Simulation summary

- (101)-oriented Sc3RhCo2 surface (P4/mmm, #123), 11.8 Å thick film: vdW-DF spin polarisation near the Fermi level 7.30 %, max. atomic spin moment m_s 1.376 μB
- (100)-oriented Gd2Au2Sn surface (P4/mbm, #127), 3.9 Å thick film: HSE03 spin polarisation near the Fermi level 17.70 %, max. atomic spin moment m_s 7.206 μB
- EuHg3, (0001) film, about 8 Å thick, with Y for the outermost Eu: GGA-PBEsol spin polarisation near the Fermi level 9.90 %, max. atomic spin moment m_s 6.904 μB
- BaSrTiRuO6 (F-43m, #216): GGA-PBEsol spin polarisation near the Fermi level -32.61 %, Hill shear modulus 103.8 GPa, polycrystalline Young's modulus (Hill) 262.9 GPa, frequency of the highest optical mode at Γ in the computed cell 769.3 cm^-1, max. atomic spin moment m_s 1.129 μB, Poisson's ratio (Hill) 0.267
- Sc5Ge3 (Fmmm), Mn substituting for Sc (14-fold site), 1 in 20: HSE06 hybrid DFT spin polarisation near the Fermi level 32.93 %, total spin moment m_s of the cell 8.125 μB, max. atomic spin moment m_s 4.399 μB
- FeRh2Al8, film with its surfaces parallel to the (001) planes, ~11 Å thick, indexed on the ordered crystal's axes, outermost Al replaced by In: r2SCAN meta-GGA (remark: doubtful) spin polarisation near the Fermi level 24.47 %, max. atomic spin moment m_s 1.547 μB
- CoAg (P-3m1, #164), iron substituting for cobalt (Fe_Co) (3-fold site), dopant: Fe, 6.25%: OFR2 (remark: doubtful: differences from other cells or methods may come from unequal k-meshes, smearings or other settings) spin polarisation near the Fermi level -57.00 %, total spin moment m_s of the cell 28.41 μB
- La3Al2O7 (I4/mmm), Ce substituting for La (9-fold site), 1 in 12: GGA-PBEsol spin polarisation near the Fermi level 34.92 %, total spin moment m_s of the cell 1.871 μB, max. atomic spin moment m_s 0.946 μB
- VFe4Al3 (P4/mmm, #123), indium substituting for aluminum (In_Al) (site 2 of 2), sublattice concentration 1/12: r2SCAN meta-GGA (remark: doubtful: the average over energy may be far from the value at the Fermi level itself, and can even change the other way) spin polarisation near the Fermi level -23.07 %
- TiPd2Zn3 (P4mm), (110) surface, 9.0 Å film: BEEF-vdW spin polarisation near the Fermi level 11.44 %, max. atomic spin moment m_s 0.775 μB
- (010)-oriented CrGa2Sb2 surface (Ibam, #72), 5.8 Å thick film: TASK (remark: doubtful) spin polarisation near the Fermi level 32.01 %
- (110)-oriented Heusler MnPd2In surface, 6.7 Å thick film: r2SCAN meta-GGA (remark: doubtful) spin polarisation near the Fermi level -22.02 %
- MnCo2Ge (Fm-3m, #225), platinum substituting for germanium (Pt_Ge), sublattice concentration 1/8: vdW-DF (remark: doubtful: the result may owe much to the strain of another method's geometry) spin polarisation near the Fermi level 28.58 %, total spin moment m_s of the cell 40.33 μB
- ScZrCo2 (Fm-3m, #225): HSE06 hybrid DFT spin polarisation near the Fermi level 28.56 %
- PdNi7 (Fm-3m, #225), gold substituting for palladium (Au_Pd), sublattice concentration 1/4: optPBE-vdW (remark: doubtful: the average over energy may be far from the value at the Fermi level itself, and can even change the other way) spin polarisation near the Fermi level -61.22 %
- gadolinium tritelluride, atomically thin sheet: GGA-PBEsol (remark: doubtful) spin polarisation near the Fermi level -16.39 %
- ordered Zr3.5Ti0.5CoAg3 (I4mm, #107): r2SCAN meta-GGA (remark: doubtful: the cells may be in different spin or electronic states, so their differences needn't come from the stated change) spin polarisation near the Fermi level 3.99 %, Ti4CoAg3–Zr4CoAg3 mixing energy (P4/mmm endmembers as reference) -0.344 meV atom⁻¹
- GdSnO (P4/nmm): GGA-PBEsol spin polarisation near the Fermi level -7.02 %, max. atomic spin moment m_s 6.828 μB
- MnFePt2Ni12 (P4/mmm, #123), neutral nickel antisite on the platinum site (Ni_Pt) (site 2 of 2), 32-atom simulation cell: r2SCAN meta-GGA (remark: doubtful: the average over energy may be far from the value at the Fermi level itself, and can even change the other way) spin polarisation near the Fermi level -65.59 %
- (001)-oriented NiCu surface (C2/m, #12), 12.7 Å thick film: r2SCAN meta-GGA (remark: doubtful) spin polarisation near the Fermi level -59.74 %
- potassium hexabromoosmate (Fm-3m, #225), sulfur substituting for bromine (S_Br), dopant: S, 16.7%: GGA-PBEsol (remark: doubtful: a missing or small moment may come from starting with too little spin, or none) spin polarisation near the Fermi level 30.67 %, total spin moment m_s of the cell 1.023 μB, max. atomic spin moment m_s 0.467 μB
- gadolinium nickelate (R-3c, #167), titanium substituting for gadolinium (Ti_Gd), sublattice concentration 1/8: HSE06 hybrid DFT spin polarisation near the Fermi level 100 %, total spin moment m_s of the cell 58 μB, max. atomic spin moment m_s 6.940 μB
- CrV2S4 (P-1, #2), iodine substituting for sulfur (I_S) (5-fold site), sublattice concentration 1/16: r2SCAN meta-GGA (remark: doubtful) spin polarisation near the Fermi level -2.63 %, max. atomic spin moment m_s 2.840 μB
- (101)-oriented Mn4FeNi5 surface (P4/mmm, #123), 10.7 Å thick film: r2SCAN meta-GGA (remark: doubtful) spin polarisation near the Fermi level -21.17 %
- (110)-oriented Fe2CoPt2Ni surface (P4mm, #99), 7.5 Å thick film: r2SCAN meta-GGA (remark: doubtful) spin polarisation near the Fermi level -67.52 %
- DyCd2 (P6/mmm), (11-20) surface, 7.4 Å film: GGA-PBEsol spin polarisation near the Fermi level -66.90 %, max. atomic spin moment m_s 4.695 μB
- (100)-oriented Co2Cu5 surface (Immm, #71), 3.7 Å thick film: DFT-LDA (remark: doubtful) spin polarisation near the Fermi level -72.45 %
- CaCr2B6 (Immm, #71), iron substituting for chromium (Fe_Cr), sublattice concentration 1/6: MS1 (remark: doubtful) spin polarisation near the Fermi level 1.76 %, total spin moment m_s of the cell 2.543 μB, max. atomic spin moment m_s 1.209 μB
- Mn4GaGe (Cmcm, #63): r2SCAN meta-GGA spin polarisation near the Fermi level -40.51 %, max. atomic spin moment m_s 3.950 μB
- Zr4V3N7 (R3m, #160), sulfur substituting for nitrogen (S_N) (site 7 of 7), dopant: S, 4.76%: r2SCAN+rVV10 (remark: doubtful: the run may have ended in a false, metastable or unconverged electronic or spin state) spin polarisation near the Fermi level 41.02 %
- L12 TiPd3 (Pm-3m, #221), vanadium substituting for titanium, sublattice concentration 1/8: HSE12s spin polarisation near the Fermi level 3.51 %, max. atomic spin moment m_s 2.073 μB
- (10-10)-oriented RhPt2Zn surface (R-3m, #166), 7.9 Å thick film: HISS (remark: doubtful) spin polarisation near the Fermi level -21.31 %